crystal; case; functional; remark; binding energy (positive if bound) relative to interstitial H 6.9 Å into the amorphous InGaZn4O7 (Fermi level at the VBM of amorphous InGaZn4O7) [eV]; binding energy (positive if bound) relative to interstitial H 6.9 Å into the amorphous InGaZn4O7 (Fermi level at mid-gap of amorphous InGaZn4O7) [eV]; binding energy (positive if bound) relative to interstitial H 6.9 Å into the amorphous InGaZn4O7 (Fermi level at the CBM of amorphous InGaZn4O7) [eV]
W on Zn's site with added H near the interface of amorphous Al2O3 on amorphous InGaZn4O7; 0.0 Å into the amorphous Al2O3 from interface 1; r²SCAN; "one site in one model; the passivant doesn't stay bonded at the defect; its depth differs with its charge; not checked against measurements"; -0.79; -0.79; -0.88